DFT results

At the LAK level, PbSn4HgSe6 in P2/m shows a density of states within about 0.4 eV of the Fermi energy of 0.207 states/eV per atom.

According to HSE06, VNiGe in Pnma has a density of states within about 0.4 eV of the Fermi energy of 0.480 states/eV per atom.

At the r2SCAN level, Sr8Ir4CoCu3 in R3m shows a density of states within about 0.4 eV of the Fermi energy of 0.574 states/eV per atom, a spin polarization near the Fermi level of -17.00 % and a maximum site-projected spin moment of 1.991 μ_B.

At the HSE06 level, UPdSb2 in P4/nmm (+1% biaxial strain in the (001) plane) (remark: doubtful: the cells may be in different spin or electronic states, so their differences needn't come from the stated change) shows a density of states within about 0.4 eV of the Fermi energy of 0.463 states/eV per atom and a maximum site-projected spin moment of 2.053 μ_B.

According to MS-PBEl, Sn5Ge6C in P3m1 has a density of states within about 0.4 eV of the Fermi energy of 0.177 states/eV per atom.

At the LDA level, Mn16SnGe in C2/m (remark: doubtful: the average over energy may be far from the value at the Fermi level itself, and can even change the other way) shows a density of states within about 0.4 eV of the Fermi energy of 1.248 states/eV per atom.

According to HSE06, Ni12AlAs3 in P4/mmm has a density of states within about 0.4 eV of the Fermi energy of 0.421 states/eV per atom.

According to vdW-DF3-opt2, C8H7Cl4N2O2 in P2_1/m has a density of states within about 0.4 eV of the Fermi energy of 0.060 states/eV per atom.

According to TM, FeCo9Pt2 in P3m1 (+2% biaxial strain in the (11-20) plane) has a density of states within about 0.4 eV of the Fermi energy of 0.899 states/eV per atom, a spin polarization near the Fermi level of -63.32 % and a maximum site-projected spin moment of 2.745 μ_B.

At the r2SCAN level, Pd4Mg3Al in Im-3m shows a density of states within about 0.4 eV of the Fermi energy of 0.349 states/eV per atom.

According to PBEsol, Ti4VGe3 in I4/mcm (+1.2% uniaxial strain along [110]) has a density of states within about 0.4 eV of the Fermi energy of 0.884 states/eV per atom, an E_strained − E_unstrained of 1.835 meV/atom and a uniaxial stress (tension positive) of 3.343 GPa.

At the MVS level, PdAu2 in Cmcm shows a density of states within about 0.4 eV of the Fermi energy of 0.291 states/eV per atom.

According to vdW-DF3-opt1, carbon ditelluride in Pbcn (at 2 GPa) has a density of states within about 0.4 eV of the Fermi energy of 0.416 states/eV per atom.

At the HSE06 level, Hf3Ta2WN6 in P3m1 shows a density of states within about 0.4 eV of the Fermi energy of 0.243 states/eV per atom.

According to HSE06, VSiC2 in P3m1 (+0.5% uniaxial strain along [11-20]) has a density of states within about 0.4 eV of the Fermi energy of 0.217 states/eV per atom.

At the MGGAC level, Co5Si in Cmmm (no spin) shows a density of states within about 0.4 eV of the Fermi energy of 1.322 states/eV per atom.

According to r2SCAN, HfCuPb in Pnma (+2% biaxial strain in the (100) plane) has a density of states within about 0.4 eV of the Fermi energy of 0.492 states/eV per atom, an E_strained − E_unstrained of 6.603 meV/atom and a mean in-plane stress σ_∥ (positive = tensile) of 2.787 GPa.

At the r2SCAN level, NbMoSi in Pnma (at 10 GPa) shows a density of states within about 0.4 eV of the Fermi energy of 0.614 states/eV per atom.

At the GFN1-xTB (tight binding) level, Ge3Si2C in P3m1 (+3% uniaxial strain along [0001]) shows a density of states within about 0.4 eV of the Fermi energy of 0.213 states/eV per atom, an E_strained − E_unstrained of 8.231 meV/atom and a uniaxial stress (tension positive) of 4.285 GPa.

At the r2SCAN level, Sc3TiP2 in P63/mmc (at 6 GPa) shows a density of states within about 0.4 eV of the Fermi energy of 0.697 states/eV per atom.

At the PBEsol level, Al3In3P2N3Sb in Pmm2 shows a density of states within about 0.4 eV of the Fermi energy of 0.257 states/eV per atom.

At the OFR2 level, Ta2TiSi2C5 in P3m1 (P3m1 order with 10% unlike pairs) shows a density of states within about 0.4 eV of the Fermi energy of 0.262 states/eV per atom.

According to PBEsol, AgBi2F8 in C2/m has a density of states within about 0.4 eV of the Fermi energy of 0.341 states/eV per atom, a G_H of 27.45 GPa, an E_Hill of 74.08 GPa, a VRH Poisson's ratio of 0.349, a v_L (polycrystal) of 3.880 km s⁻¹ and a transverse acoustic velocity v_T in polycrystalline form of 1.867 km s⁻¹.

At the r2SCAN level, Ru2CuAl6 in C2/m (Immm order) shows a density of states within about 0.4 eV of the Fermi energy of 0.454 states/eV per atom.

At the mBEEF level, Ti2TaNbCo4Al4 in Cm (+1.5% biaxial strain in the (001) plane) shows a density of states within about 0.4 eV of the Fermi energy of 0.682 states/eV per atom.

According to LDA, CoPt2Ni8 in C2/m has a density of states within about 0.4 eV of the Fermi energy of 1.498 states/eV per atom, a spin polarization near the Fermi level of -49.09 % and a maximum site-projected spin moment of 1.771 μ_B.

According to PBEsol, Ni5Cu3In4 in P3m1 (at 8 GPa) has a density of states within about 0.4 eV of the Fermi energy of 0.518 states/eV per atom.

At the GAM level, Ir6Zn3Al2Ga in Cmmm shows a density of states within about 0.4 eV of the Fermi energy of 0.306 states/eV per atom.

At the r2SCAN level, vanadium mononitride in I4/mmm (on the lattice of MnN) shows a density of states within about 0.4 eV of the Fermi energy of 0.947 states/eV per atom.

According to PBEsol+SOC, NpSi3 in P4/mmm has a density of states within about 0.4 eV of the Fermi energy of 0.982 states/eV per atom, a maximum site-projected spin moment of 1.248 μ_B and a largest single-atom μ_orb (magnitude) of 1.046 μ_B.

At the HSE06 level, AgIn5 in I4/mcm (remark: doubtful) shows a density of states within about 0.4 eV of the Fermi energy of 0.332 states/eV per atom.

At the HSE06 level, Y3P2Bi in P-3m1 (on the lattice of Y3As2Bi) shows a density of states within about 0.4 eV of the Fermi energy of 0.149 states/eV per atom.